First-principles data

With transition-state theory on rev-vdW-DF2//r²SCAN+rVV10, we obtain for the reaction O-H* + HfCp2Me2 → O-Hf(C5H5)2Me* + CH4 (first ligand exchange) on hydroxylated α-cristobalite SiO2(101) with 4.9 single silanols per nm² (1.63 nm² supercell) (remark: r2SCAN+rVV10 missed its lab check on barriers) a log10 of the rate constant of crossing the barrier in s⁻¹ (from the adsorbed state, 100 °C) of 7.7, a log10 of the rate constant of crossing the barrier in s⁻¹ (from the adsorbed state, 200 °C) of 8.6, a log10 of the rate constant of crossing the barrier in s⁻¹ (from the adsorbed state, 300 °C) of 9.1 and a log10 of the rate constant of crossing the barrier in s⁻¹ (from the adsorbed state, 400 °C) of 9.5.
Calculations on gaseous TeH(SiMe3) (name: hydrido(trimethylsilyl)tellurium) with ωB97M-V//ωB97X-D3(BJ) (remark: not checked against measurements; the ion is at best metastable) yield an adiabatic electron affinity of -0.27 eV and an anion vertical detachment energy of 1.39 eV.
Calculations on migration of the molybdenum vacancy in molybdenum hemicarbide in Pbcn (self-diffusion, a the shortest and b the longest axis) with RPBE on r²SCAN geometries (remark: not checked against measurements; activation energies built on it missed their lab check) yield a migration barrier (within the (010) plane) of 2.48 eV and a upper bound on the migration barrier (in all three dimensions) of 2.72 eV.
With HSE06 on r²SCAN+rVV10 geometries, we obtain for rutile-structured TiO2 with Ti-site co-substitution of 1 Bi and 1 Ta per 8-f.u. supercell (lowest-energy configuration found, relaxed to zero stress, space group Cm) (remark: not checked against measurements) a calculated band gap of 2.60 eV.
With PBEsol, we obtain for rutile TiO2 with 3 Ga for Ti and 1 interstitial Ga in 16 formula units (lowest arrangement found, stress-free, space group P1, the ideal rutile cell's axes a ≤ b, single domain at 0 K and fixed strain) (remark: the same calculation in r2SCAN+rVV10 missed its lab check; the rutile cell can't hold a distortion that may lower it; undoped rutile TiO2 comes out much too soft) a mean static permittivity of 48.5, a static permittivity along a of 49.6, a static permittivity along b of 40.6 and a static permittivity along c of 55.2.
Calculations on an O atom (bonded to 3 Ga; to 1 In and 2 Ga without the defect; 3.38 Å from the defect) at interstitial H (charge -1; as a hydroxyl; nearest metals Ga at 2.2 Å, Ga at 2.3 Å, Ga at 2.6 Å, Zn at 2.7 Å and Ga at 2.8 Å) in amorphous InGaZnO4 (cooled at 270 K/ps) with r2SCAN (remark: not checked against measurements; a learned potential made the glass; metals trap two of the electrons, and in HSE06 such forms are almost never as stable as charge +1; includes a lasting rearrangement of the glass; without the cell's charged background, about 0.2 eV higher per unit of positive charge; with the core hole its sign may differ) yield an initial-state O 1s binding-energy shift (relative to its element's mean in the defect-free film) of -0.20 eV and an initial-state O 1s binding-energy shift (relative to the same atom without the defect) of -0.49 eV.
Calculations on the reaction AlCl3 → AlCl2* + Cl* (dissociative adsorption) on pristine Rh(111) surface (0.99 nm² supercell) with rev-vdW-DF2//r²SCAN+rVV10 (remark: r2SCAN+rVV10 missed its lab check on barriers; its electronic state is in doubt; r2SCAN+rVV10's magnetism here may be an artefact) yield an activation barrier (from the adsorbed state) of 0.09 eV, a transition-state energy (relative to the separated reactants) of -2.02 eV and a reverse barrier of 0.20 eV.
With transition-state theory on HSE06-D3(BJ)//r²SCAN+rVV10, we obtain for the etch step (*Ge)2(*GeCl)SiCl + HCl(g) → (*Ge)2SiCl2 + *GeHCl (HCl breaking the Si-Ge dimer bond; Ge in place of three of the site's Si neighbours) on Si(100)-(2×1):Cl with one Cl on each dimer atom (1.18 nm² supercell) (remark: r2SCAN+rVV10 missed its lab check on barriers) a log10 of the rate of crossing the barrier in s⁻¹ (from the gas at 1 Torr, per free site, 25 °C) of -25.4, a log10 of the rate of crossing the barrier in s⁻¹ (from the gas at 1 Torr, per free site, 250 °C) of -13.4, a log10 of the rate of crossing the barrier in s⁻¹ (from the gas at 1 Torr, per free site, 600 °C) of -6.9, a log10 of the rate constant of crossing the barrier in s⁻¹ (from the adsorbed state, 25 °C) of -19.2 and a log10 of the rate constant of crossing the barrier in s⁻¹ (from the adsorbed state, 250 °C) of -6.2.
With ωB97M-V//ωB97X-D3(BJ), we obtain for gaseous (CH3)2CHNHC(CH3)NC(CH3)2 (remark: not checked against measurements) an adiabatic ionization energy of 4.73 eV.
With DD-RSH-CAM, we obtain for a substitutional cadmium impurity at the gallium site in wurtzite gallium mononitride a distance from the Cd atom to its nearest neighbour, N (charge +1) of 2.11 Å, a displacement of the Cd atom from the lattice site (charge +1) of 0.07 Å, a distance from the Cd atom to its nearest neighbour, N (charge 0) of 2.14 Å, a displacement of the Cd atom from the lattice site (charge 0) of 0.07 Å, a distance from the Cd atom to its nearest neighbour, N (charge -1) of 2.16 Å and a displacement of the Cd atom from the lattice site (charge -1) of 0.02 Å.
Calculations on dissociative ionization of gas-phase VBr4 by electron impact to give VBr3⁺ + Br + 2e⁻ with PBE0-D3(BJ)//ωB97X-D3(BJ) (remark: not checked against measurements) yield a thermochemical threshold energy at 0 K of 11.36 eV.
With r2SCAN, we obtain for a defect pair of the hydrogen interstitial and the hydrogen interstitial in 4H-carborundum in P63mc (charge-state-specific ground-state geometry) (remark: the pair may not be bound; not checked against measurements) a lowest principal value of the elastic dipole (positive if it expands the crystal) (charge -2, Fermi level at the valence band top) of 3.4 eV, a middle principal value of the elastic dipole (positive if it expands the crystal) (charge -2, Fermi level at the valence band top) of 4.4 eV and a highest principal value of the elastic dipole (positive if it expands the crystal) (charge -2, Fermi level at the valence band top) of 15.8 eV.